Ca$_{3}$Au$_{3}$In(113) [Cmcm] by DFT-r2SCAN -> work function 3.49 eV
Zr$_{5}$Sb$_{3}$P(10$\bar{1}$0) [P6$_{3}$/mcm] by DFT-r2SCAN -> work function 4.23 eV
LiAu$_{3}$Ga$_{3}$(11$\bar{2}$0) [R$\bar{3}$] by DFT-r2SCAN -> work function 3.70 eV
Pd$_{2}$BiTe(11$\bar{2}$2) [P$\bar{6}$m2] by r2SCAN+rVV10 -> work function 4.47 eV
Zr$_{5}$GaSn$_{3}$(11$\bar{2}$2) [P6$_{3}$/mcm] by DFT-r2SCAN -> work function 3.97 eV
Ti3MoAl2 [P-3m1], (21-32) surface by DFT-r2SCAN -> work function 3.83 eV
Sc5Pb3 [P63/mcm], (0001) surface by DFT-r2SCAN -> work function 3.13 eV
Ba$_{2}$AlGe$_{2}$(001) [C2/m] by DFT-r2SCAN -> work function 1.71 eV
Hf6Cu7Zn16 [Fm-3m], (100) surface by r2SCAN+rVV10 -> work function 4.12 eV
CaPt2AlSi [P4/nmm], (100) surface by DFT-r2SCAN -> work function 3.93 eV
chromium gallium carbide MAX phase(10$\bar{1}$2) by DFT-PBEsol -> work function 4.24 eV
CuSn$_{2}$As$_{3}$(010) [Cc] by RPBE -> work function 4.52 eV
Ta2Ni7 [C2/m], (26-1) surface, no spin by DFT-r2SCAN -> work function 4.34 eV
HfHS(0001) [R$\bar{3}$m] by r2SCAN+rVV10 -> work function 5.11 eV
rock-salt LaSe [Fm-3m], (100) surface by DFT-PBEsol -> work function 2.52 eV
Sc3SnC [Pm-3m], (110) surface by r2SCAN+rVV10 -> work function 2.74 eV
Li$_{3}$PdCu$_{3}$(41$\bar{5}$0) [P6$_{3}$/m] by DFT-r2SCAN -> work function 2.91 eV
Ca3Al2Ge3 [Pnma], (201) surface by DFT-r2SCAN -> work function 2.90 eV
LaAl$_{4}$(110) [I4/mmm] by r2SCAN+rVV10 -> work function 3.84 eV
Zr2C [R-3m], (10-14) surface by DFT-r2SCAN -> work function 3.56 eV
Sc$_{3}$N$_{2}$(01$\bar{1}$8) [R$\bar{3}$m] by DFT-r2SCAN -> work function 2.58 eV
Sc$_{3}$ZrN$_{4}$(201) [Cmmm] by DFT-r2SCAN -> work function 2.26 eV
Au$_{2}$Al(210) [Pnma] by DFT-r2SCAN -> work function 4.80 eV
Ce$_{5}$Sn$_{3}$(101) [I4/mcm] by r2SCAN+rVV10 -> work function 3.15 eV